r²SCAN predicts that an In atom (neighbours O at 2.11, 2.13, 2.14, 2.17 and 2.30 Å; nearest metal In at 3.19 Å; 4.36 Å from the defect) at an O vacancy (charge +1; the missing O was bonded to 2 In and 1 Ga; nearest metals In at 1.7 Å, Ga at 2.0 Å, In at 2.3 Å, In at 3.0 Å and In at 3.4 Å) in a-In–Ga–Zn–O with cation ratio In:Ga:Zn = 3:1:1 (remark: a learned potential made the glass; it may ionize in a larger cell; this form is never the stable one in HSE06) has a s contribution to the local spin moment in the PAW sphere of 0.004 electrons, a l = 1 projected spin population in the atom's PAW augmentation sphere of 0.001 electrons and a net spin of d character in the atom's projector augmented-wave sphere of 0.001 electrons.